| Compound | Symmetry | Case | Functional | Remark | Result |
|---|---|---|---|---|---|
| Zn2Ga2N2SO | Pm, monoclinic | - | SevenNet-l3i5 (machine-learned potential) | - | formation enthalpy -0.64 eV atom⁻¹ |
| YTaN2O | Pmc2_1, orthorhombic | - | HSE06 | - | directional harmonic mean hole mass ⟨1/mh*⟩⁻¹ 0.870 m_0; polycrystalline shear modulus in the Voigt-Reuss-Hill approximation 74.02 GPa; VRH-averaged elastic modulus E 195.8 GPa; ν_VRH 0.323; longitudinal wave speed cL in a polycrystal 5.926 km s⁻¹; transverse acoustic velocity vT in polycrystalline form 3.033 km s⁻¹ |
| ZnNbF6 | R-3 | (11-20) surface, 10.5 Å film | PBEsol | - | electron affinity χ 4.16 eV |
| ordered BaSn0.75Ge0.25O3 | P1, triclinic | - | SevenNet-0+D3(BJ) (machine-learned potential) | - | average volume per atom 18.5 A^3/atom |
| WMoPt4 | P4/mmm | (110) surface, 5.8 Å film | HSE06 | doubtful: it includes the strain energy of another functional's geometry | surface energy per unit area 2.74 J/m2 |
| NiAs-type SnCu | - | substitutional As on the Cu site (As_Cu), 12.5% As substitution | r2SCAN | - | cell length a 4.229 Å; unit-cell parameter c 5.020 Å; average distance from the dopant site to its 8 nearest neighbors 2.802 Å; ΔV_atom/V_atom 4.967 % |
| Ag2La4HgSn | Pmmm, orthorhombic | - | HSE06 | - | computed energy band gap 0.00 eV |
| TaCoSi | F-43m | V substituting for Ta, 1 in 8 | DD-r2SCANH | - | computed width of the largest electronic gap close to EF 1.552 eV; computed occupied-unoccupied gap 1.552 eV |
| ordered Zn0.2Cd0.8S | I-4, tetragonal | - | PBEsol+D3 | - | optical absorption threshold at 10 per micron 2.695 eV; reflectance (589 nm) 21.64 %; refractive index n (λ = 589 nm) 2.699; extinction coefficient at 589 nm 0.307; refractive index n (λ = 193 nm) 1.951; extinction coefficient at 193 nm 1.733 |
| PtNi3 | R-3m, rhombohedral | - | MACE-MPA-0 (machine-learned potential) | - | compression modulus 213 GPa |
| Sc6Pd2Ga3Sn | I4mm, tetragonal | - | SevenNet-l3i5 (machine-learned potential) | - | average volume per atom 19.7 A^3/atom |
| Sc2Pt3CuSi4 | P-4m2 | Co substituting for Pt (12-fold site), 1 in 12 | PBEsol | - | ΔE_sub 0.84 eV |
| RbGaCr2O8 | C2/m, monoclinic | substitutional Sr on the Rb site (Sr_Rb), on 1 of 4 sublattice sites | r2SCAN | - | computed width of the largest electronic gap close to EF 2.410 eV; computed occupied-unoccupied gap 0.080 eV |
| InGa3PAs3 | Pmm2 | neutral P vacancy, 32-atom cell | r2SCAN | - | net spin magnetization integrated over the cell 1 μB; largest local magnetic moment (spin contribution) 0.115 μB |
| Ni9In2Sn | P4/mmm, tetragonal | substitutional Zn on the Ni site (Zn_Ni) (site 1 of 4), on 1 of 36 sublattice sites | r2SCAN | - | DOS within ~0.4 eV of EF 0.707 states/eV per atom; spin polarisation of the electronic states near the Fermi level -36.75 %; net spin magnetization integrated over the cell 6.576 μB; largest local magnetic moment (spin contribution) 0.373 μB |
| Na2HSI | P2_1/m, monoclinic | neutral vacant I site (Va_I), 40-site supercell, all Δμ = 0 relative to the elemental phases | LDA | doubtful: it includes the strain energy of another functional's geometry | defect formation energy 3.96 eV |
| platinum monoboride (11-20) | P-3m1, trigonal | film thickness 4.6 Å | r2SCAN+SOC | - | DOS within ~0.2 eV of EF 0.292 states/eV per atom |
| Au8In2Ge | Immm | (001) surface, 17.7 Å film | PBEsol | - | surface energy per unit area 1.00 J/m2 |
| IrCu8 | I4/mmm | (110) surface, 10.8 Å film | vdW-DF2 | - | DOS within ~0.2 eV of EF 0.427 states/eV per atom |
| ordered Sc0.125In0.375Al0.5N | P3m1, trigonal | - | LDA | - | formation enthalpy -1.08 eV atom⁻¹ |
| ordered InTe0.375Se0.375S0.25 | - | two-dimensional crystal | HISS+SOC | doubtful | electron affinity χ 4.03 eV |
| Ga3Al2N2P3 | Cm, monoclinic | neutral vacant Ga site (Va_Ga) (site 1 of 3), simulation box of 30 atoms | LDA | - | net spin magnetization integrated over the cell 0.996 μB; largest local magnetic moment (spin contribution) 0.430 μB |
| TiAu | - | (100) slab, thickness ≈ 14 Å | HSE06 | - | DOS within ~0.2 eV of EF 0.442 states/eV per atom; spin polarisation of the electronic states near the Fermi level 6.97 %; largest local magnetic moment (spin contribution) 1.227 μB |
| Pb4CdTe2S3 | Immm, orthorhombic | - | SCAN | - | directional harmonic mean hole mass ⟨1/mh*⟩⁻¹ 0.150 m_0 |